Simulation summary

DFT-r2SCAN predicts that Ti2MoGa in Cmcm has a min. plasma freq. over all directions of 2.74 eV, a free-carrier plasma frequency along the direction where it is highest of 3.41 eV, a root-mean-square band velocity at E_F of 2.57 10⁵ m/s, a ρ × λ of 14.0 10⁻¹⁶ Ω m², a best-axis resistivity scaling figure of merit ρ_0 × λ of 12.3 10⁻¹⁶ Ω m² and a resistivity–mean free path product along the least favorable axis of 19.0 10⁻¹⁶ Ω m².

DFT-r2SCAN gives BaLa2SiN4 in I-42d a high-frequency dielectric constant ε_∞ of 7.49, a frequency of the lowest-lying optic mode at the zone centre of 35 cm⁻¹, a maximum phonon frequency ω_max at Γ (with NAC) of 723 cm⁻¹ and an average frequency ω_avg of the polar lattice vibrations of 70 cm⁻¹.

DD-r2SCANH with spin-orbit coupling gives Li2YReO6 in R3 an offset of the lowest direct gap above the band gap computed with DD-r²SCANH of 0.14 eV.

DFT-r2SCAN predicts that LaPd3Ga2 in P6mm has a magnetic moment per atom of 0.0 μB per atom.

Experiment gives LuPO4 (I41/amd) a density of 6.53 g/cm³. DFT-r2SCAN gives zircon-type LuPO4 a mass density of 6.52 g/cm³, an energy relative to the most stable decomposition products of -177 meV/atom and a crystal binding energy relative to isolated atoms of 6.44 eV per atom.

DFT-HSE06 gives HgGa2Se2 in #187 a theoretical minimum direct band gap of 2.00 eV.

r2SCAN, averaged at 300 K gives chalcopyrite CuFeS2 a mean hole effective mass m_h* of 1.05 mₑ.

DFT-r2SCAN gives Nb6MoC6 in #148 a mass density of 7.75 g/cm³, a crystal binding energy relative to isolated atoms of 7.48 eV per atom and a N(E_F) of 0.396 per eV per atom.

r2SCAN+rVV10 predicts that YAlC in #63 has a flat-surface solar absorptance of 57 %, a −ε_1/ε_2 at 633 nm of 0.00, a 633 nm reflectivity of 40 %, a T_vis (daylight, 10 nm thick film) of 33 % and a 633 nm reflectivity contrast between light polarizations of 4 points.

a learned potential, harmonic, on a structure that the potential relaxed and DFT didn't gives LiLa2PO6 in #5 a lowest zone-center optical phonon frequency (MLIP, imaginary shown as negative) of 66 cm⁻¹, a highest zone-centre mode wavenumber from an ML force field neglecting LO/TO splitting of 1086 cm⁻¹, a lowest phonon frequency at cell-doubling wavevectors from a machine-learning potential (negative if imaginary) of 33 cm⁻¹, a most negative phonon frequency (MLIP, 0 if no imaginary modes) of 0 cm⁻¹, a phonon ω_max (MLIP) of 1152 cm⁻¹ and an average vibrational frequency calculated with a machine-learned force field of 421 cm⁻¹.

DFT-r2SCAN gives Be2GeO4 in #148 an atomic volume of 9 Å³ per atom.

In experiments on IrO2 (P42/mnm), the formation enthalpy is -57.4 kcal/mol (298 K). vdW-DF3-opt2 gives IrO2 in P-3m1 a heat of formation of -0.7 eV per atom.

DFT-r2SCAN predicts that HfAu2 in I4/mmm has an atomic volume of 18 Å³ per atom.

DFT-HSE06 predicts that Ba(IO3)2 in #8 has a theoretical minimum direct band gap of 4.33 eV.

DFT-r2SCAN gives CaMgCdN2 in #156 a m_h* along the heaviest direction of 1.67 mₑ, a VB1–VB2 splitting at the VBM of 0.00 eV, a smallest direct gap between the first and second conduction bands near the band edge of 3.85 eV, a closest approach in energy of the top valence band to the next lower band around the VBM of 0.00 eV, an energy separation between the CBM and the opposite-spin conduction band edge of 0.00 eV and an energy separation between the VBM and the opposite-spin valence band edge of 0.00 eV.

r2SCAN+rVV10 predicts that NaPbSb in #186 has an atomic volume of 32 Å³ per atom.

DFT-r2SCAN predicts that RbK(IO3)2 in #160 has a magnetic moment per atom of 0.0 μB per atom.

isotropic Eliashberg theory in PBEsol gives Rh2CuH3 in #164 an isotropic Migdal–Eliashberg critical temperature of 0.2 K.

an independent-particle absorption spectrum (r2SCAN, shifted to HSE06's gap) predicts that ilmenite CdTiO3 has a Δn at 589 nm of 0.108, a real refractive index (589 nm) of 2.24 and a theoretical offset of the absorption edge above E_g of 0.10 eV.

HSE06+D3 gives CsSrAs in #62 a theoretical E_gap of 2.2 eV.

DFT-PBEsol predicts that HfZrB2O in R3m has a minimum eigenvalue of the electron-phonon resistivity tensor ρ_e-ph at room temperature of 9.92 μΩ cm, an electrical resistivity anisotropy ratio (max/min) of 2.62, a ρ_ph(77 K) from Ziman's resistivity formula of 1.06 μΩ cm, a temperature coefficient of the phonon-limited resistivity at room temperature of 0.42 % per K, a Drude transport lifetime τ_tr at room temperature of 17.5 fs and a PBEsol plasma energy of 4.74 eV.

r2SCAN+rVV10 gives Li2HgZn in F-43m a mass density of 7.39 g/cm³, an energy relative to the most stable decomposition products of -3 meV/atom, a crystal binding energy relative to isolated atoms of 1.71 eV per atom and a N(E_F) of 0.28 per eV per atom.

DFT-r2SCAN gives B6Bi in #221 a heat of formation of 0.4 eV per atom.

r2SCAN+rVV10 gives Tl2AgCuI4 in #121 (remark: without LO-TO splitting) a top zone-centre optical mode of 146 cm⁻¹.

DFT-PBEsol gives NbCr2Al in #131 a mass density of 6.81 g/cm³ and a N(E_F) of 0.62 per eV per atom.

DFT-r2SCAN gives CsHg(CO3)F in #174 an atomic volume of 17 Å³ per atom.

BSE on r2SCAN predicts that (HF)4(ClF) in #4 has a BSE core-exciton binding energy of the first Cl K-edge peak of 5.6 eV.

r2SCAN+rVV10 predicts that K3RhH4F10 in #1 has a mass density of 2.89 g/cm³, an energy relative to the most stable decomposition products of 29 meV/atom and a crystal binding energy relative to isolated atoms of 3.72 eV per atom.

r2SCAN+rVV10 gives KBr2Cl in #12 a heat of formation of -1.1 eV per atom.

DFT-r2SCAN predicts that Y2RuSi2 in C2/m has an atomic volume of 20 Å³ per atom.

r2SCAN+rVV10 gives NiTaTe5 in #63 a degree of current spin polarization (negative when minority-spin dominated) of 0.0 %, a root-mean-square band velocity at E_F of 6.13 10⁵ m/s, a min. plasma freq. over all directions of 1.36 eV, a ρ × λ of 36.5 10⁻¹⁶ Ω m², a best-axis resistivity scaling figure of merit ρ_0 × λ of 20.9 10⁻¹⁶ Ω m² and a resistivity–mean free path product along the least favorable axis of 119.1 10⁻¹⁶ Ω m².

DFT-r2SCAN gives Rh2H3 in #164 (remark: the magnetic order is undecided) a largest atom-resolved magnetic moment of 0.27 μ_B, a spontaneous magnetization of 0.00 T, an absolute spin polarisation at the Fermi level of 0.0 % and an energy of the lowest non-ferromagnetic order relative to the ferromagnetic state of -2 meV per magnetic atom.